MgHf7O6N6 (Pa-3)
functional: r²SCAN
hole effective mass in the heaviest direction: 1.98 mₑ
separation ΔE between the top valence band and the next lower band at the hole band edge: 0.00 eV
smallest energy separation to the next band among states near the valence band maximum: 0.00 eV
depth of the highest opposite-spin valence state below the valence band maximum: 0.00 eV

Be1 Ga23 Nb5 O48 P1 (Cm, monoclinic)
functional: r²SCAN
remark: or more
hole effective mass in the heaviest direction: 50 mₑ

O32 Sb2 Sn23 Sr7 (P1, triclinic)
functional: a calculation of effective masses (r2SCAN on HSE06's structure, without spin-orbit coupling)
remark: or more
hole effective mass in the heaviest direction: 50 mₑ

Al1 Ga3 O16 Sm4 Sr4 (P-1, triclinic)
functional: r²SCAN
remark: or more
hole effective mass in the heaviest direction: 50 mₑ